Calculated properties

When the band of the skeletal bend at CH bonded to two C and Hf (the lower in wavenumber of 2 such; 2 modes per cell) at the reacting site after the step O-H* + Hf(MeCp)2Me(OMe) → O-Hf(MeCp)2(OMe)* + CH4 on α-cristobalite SiO2(101) with 4.9 single silanols per nm² (1.6 nm² cell) is calculated with r2SCAN+rVV10 (remark: such values missed their lab check in r2SCAN+rVV10; the product may have lower forms), the harmonic wavenumber of the band's lowest mode is 617 cm-1 and the harmonic wavenumber of the band's highest mode is 627 cm-1.
We ran rev-vdW-DF2 on BHCl adsorbed on Mo(110) (remark: this method missed its lab check) and found that its formation energy (against BH3(g), HCl(g) and H2(g)) is -2.99 eV.
We ran r²SCAN on a boron interstitial (B_{i}) in AlRh (space group Pm-3m, no. 221) (most stable site, B next to 2 Rh and 4 Al) and found that its Bader charge of B is -0.76 e and its Bader volume of B is 10.1 Å³.
When a molybdenum interstitial (Mo_{i}) in paratellurite (TeO2) is calculated with r²SCAN (remark: this charge state isn't settled), the distance from the Mo atom to its nearest neighbour, O (charge -1) is 1.90 Å and the distance from the Mo atom to its nearest neighbour, O (charge -3) is 2.08 Å.
We ran HSE06 ΔSCF on r2SCAN geometries on the metal atom (of those within 4 Å) whose 1s level changes most at interstitial H (charge +1) in amorphous indium gallium zinc oxide with an atomic ratio of In:Ga:Zn = 5:1:3 (remark: not checked against measurements; a learned potential made the glass; without the cell's charged background, about 0.2 eV higher per unit of positive charge; some sites aren't minima in HSE06; some sites include a lasting rearrangement of the glass) and found that its core-level Zn 2p binding-energy shift (relative to its element's mean in the defect-free film, mean over 6 sites where that is Zn) is 0.11 eV, its core-level Zn 2p binding-energy shift (relative to its element's mean in the defect-free film, lowest of 6 sites where that is Zn) is -0.20 eV and its core-level Zn 2p binding-energy shift (relative to its element's mean in the defect-free film, highest of 6 sites where that is Zn) is 0.27 eV.
We ran B2GP-PLYP-D3(BJ)//ωB97X-D3(BJ) on the process WHF(g) + e⁻ → WH(g) + F⁺(g) + 2e⁻ (remark: not checked against measurements) and found that its thermochemical threshold energy at 0 K is 23.06 eV.
We ran rev-vdW-DF2 on C/C54-TiSi2(111) (Si-terminated, 13.2 preadsorbed Si/nm²) (1.36 nm² cell) (remark: the search may have missed a lower arrangement of the layer) and found that its net Bader charge on the adsorbate is -2.50 e, its work function change on adsorption is -0.16 eV and its highest harmonic wavenumber of the adsorbate is 708 cm-1.
We ran r2SCAN+rVV10 on Pbca HfO2 with 12.5% Mo on the cation sublattice and 6.25% of the cation sites left vacant for charge compensation (stress-free, one quasi-random Hf26Mo4O64 cell) and found that its mean Bader charge of Mo is 2.82 e, its mean Bader charge of Hf is 2.73 e and its mean Bader charge of O is -1.28 e.
When the gas-phase dissociation GeMe2F2 → GeMe2F + F is calculated with ωB97M-V//ωB97X-D3(BJ) (remark: not checked against measurements), the bond dissociation energy at 0 K is 5.70 eV.
We ran transition-state theory on optB88-vdW//r2SCAN+rVV10 on the reaction Hf(NMe2)4 → Hf(NMe2)3* + NMe2* (Hf(NMe2)4 = tetrakis(dimethylamido)hafnium) on Ru(0001), with a quarter layer of O in hcp hollows (2×2) (1.01 nm² cell, gas at 10 Pa) (remark: r2SCAN+rVV10 missed its lab check on sticking probabilities; crowded by its periodic images; the product can fall back, so it assumes a further step that takes 1 s; the saddle may be that of another motion) and found that its log10 of the net rate per site in s⁻¹, ignoring competing reactions (150 °C) is -1.2, its log10 of the net rate per site in s⁻¹, ignoring competing reactions (250 °C) is -0.8, its log10 of the net rate per site in s⁻¹, ignoring competing reactions (350 °C) is -0.5 and its log10 of the net rate per site in s⁻¹, ignoring competing reactions (450 °C) is -1.1.
When [Al(SO4)2(H2O)4]⁻(aq) (octahedral, singlet, ligand bound by 2 sulfuryl O; ligand, in any protonation state: sulfate) is calculated with ωB97M-V/SMD//B3LYP-D4 with no outer waters, the intrinsic atomic orbital charge on Al is 1.45 e, the mean intrinsic atomic orbital charge per SO4 ligand is -1.50 e, the mean intrinsic atomic orbital charge per water ligand is 0.14 e and the intrinsic atomic orbital charge on the most positive H is 0.443 e.
When a free-standing (001) slab of tetragonal (P42/nmc) ZrO2 with 6 cation layers (indexed on a 3.6 × 3.6 × 5.2 Å cell, with 2 × (O replaced by NH) on each face per 26 Å² cell) is calculated with one-shot HSE06 on r2SCAN+rVV10 orbitals and geometries (remark: not checked against measurements; sensitive to the arrangement of H), the change in ionisation energy from the bare film (from the bulk band edge, mean of both faces) is -1.96 eV.
We ran transition-state theory on ωB97M-V//r2SCAN+rVV10 on (dimethylamino)trimethylsilane adsorbed on amorphous Si2N2O substrate exposing 1.7 NH2, 3.4 OH and 3.4 NH sites per square nanometer (1.18 nm² cell) (remark: not checked against measurements; one patch of a glass that a learned potential made; the slab has a lower form) and found that its Arrhenius activation energy of molecular desorption (250 °C) is 0.72 eV, its log10 of the rate constant of molecular desorption in s⁻¹ (150 °C) is 9.4, its log10 of the rate constant of molecular desorption in s⁻¹ (250 °C) is 11.1, its log10 of the rate constant of molecular desorption in s⁻¹ (350 °C) is 12.2 and its log10 of the rate constant of molecular desorption in s⁻¹ (450 °C) is 13.0.
When the gas-phase dissociation V(NH2) → V + NH2 is calculated with ωB97M-V//ωB97X-D3(BJ) (remark: not checked against measurements; a ground state's spin is unsure), the bond dissociation energy at 0 K is 3.33 eV.
When an In atom (bonded to 5 O; 3.04 Å from the defect) at interstitial H (charge +1; as a hydroxyl; nearest metals Ga at 2.6 Å, In at 2.6 Å, In at 2.6 Å, In at 3.0 Å and Zn at 3.2 Å) in amorphous indium gallium zinc oxide with an atomic ratio of In:Ga:Zn = 3:1:1 is calculated with HSE06 on r2SCAN geometries (remark: such values missed their lab check, which had only other elements; a learned potential made the glass), the quadrupole coupling C_Q of ¹¹⁵In is 294 MHz.
We ran LC-ωPBE-D3(BJ)/SMD//B3LYP-D4 with no outer waters on the aqueous conversion of [SnCl(H2O)3]⁺ (seesaw, singlet) to [SnCl(H2O)4]⁺ (square pyramidal, singlet) (balanced by liquid water) (remark: not checked against measurements) and found that its standard Gibbs energy change at 25 °C is 15.8 kJ/mol.
When Al on Si's site next to Se on Si's site in diamond cubic Si (space group Fd-3m) (charge +1, atom: Si with 3 Si at 2.35 to 2.36 Å and 1 Se at 2.48 Å, 2.5 Å from the defect) is calculated with r2SCAN ΔSCF (remark: such values missed their lab check; one k-point can split like atoms by about 0.3 eV; the frozen core may make Si's shifts 10 to 20% too large), the core-level Si 2p binding-energy shift (relative to the perfect crystal) is 1.17 eV, the initial-state part of the Si 2p shift (relative to the perfect crystal) is 1.23 eV and the final-state (screening) part of the Si 2p shift (relative to the perfect crystal) is -0.06 eV.
We ran r2SCAN+rVV10 on Mo(CO)6 adsorbed on TiN(111), with a full layer of O in the places of the next N, and H on one O in three (coverage 1.08 per nm², intact) (remark: an idealized termination) and found that its shortest hydrogen bond (O-H···O, from the surface's H to the acceptor) is 1.96 Å.
We ran ωB97M-V//ωB97X-D3(BJ) on the gas-phase ion-pair formation e⁻ + MeNH2 → NHMe⁺ (rearranged) + H⁻ + e⁻ (parent molecule: methylamine) (remark: not checked against measurements) and found that its thermochemical threshold energy at 0 K is 9.37 eV.
When gaseous SbH2⁺ (cation of: antimony dihydride) is calculated with ωB97M-V//ωB97X-D3(BJ), the ground-state spin multiplicity is 1.
When bulk GaAs (F-43m) in which 3.7% of the arsenic sites are occupied by sulfur (impurity density 8.1×10²⁰ cm⁻³) (periodic array of neutral dopants, at the undoped r2SCAN lattice, no spin-orbit coupling) is calculated with LAK on r2SCAN geometries (remark: not checked against measurements), the band velocity relative to the undoped band's (corrected for the array's band folding, at the Fermi surface) is 0.88, the spectral weight kept by the unfolded band (at the Fermi surface) is 84 %, the share of the band on S (at the Fermi surface) is 6.0 % and the share of the band on the replaced atom before doping (at the Fermi surface) is 1.4 %.
We ran RPBE//r2SCAN+rVV10 on the reaction Al* + 3 F* + 3 H2(g) → Al vacancy + AlH3(g) + 3 HF(g) at a top Al atom (originally bonded to 3 O and 3 F) on fluorinated (0001)-oriented alpha-phase Al2O3, fluorine areal density 15.3×10¹⁴ cm⁻² (1.37 nm² cell) (remark: r2SCAN+rVV10 missed its lab check on which materials etch) and found that its overall reaction energy per atom removed is 7.25 eV.
We ran ωB97M-V//ωB97X-D3(BJ) on the gas-phase reaction Si(CH3)3(OCH3) + Si(NH2)4 → Si(CH3)3(NHSi(NH2)3) + CH3OH (second reactant: a molecular model of an amino group; surface modeled: silicon nitride) (remark: not checked against measurements) and found that its reaction enthalpy at 298 K is 36.3 kJ/mol, its Gibbs energy of reaction at 100 °C and 1 bar is 37.4 kJ/mol, its Gibbs energy of reaction at 200 °C and 1 bar is 38.0 kJ/mol, its Gibbs energy of reaction at 300 °C and 1 bar is 38.8 kJ/mol and its Gibbs energy of reaction at 400 °C and 1 bar is 39.6 kJ/mol.
When germanium at the yttrium position (Ge_{Y}) in cubic Y2O3 (space group Ia-3, no. 206) (charge +1, on the Y site with 6 O at 2.25 to 2.33 Å, atom: O with 3 Y at 2.16 to 2.18 Å and 1 Ge at 2.79 Å, 2.8 Å from the defect) is calculated with PBEsol ΔSCF on r2SCAN geometries (remark: such values missed their lab check), the core-level O 1s binding-energy shift (relative to the perfect crystal) is -0.23 eV.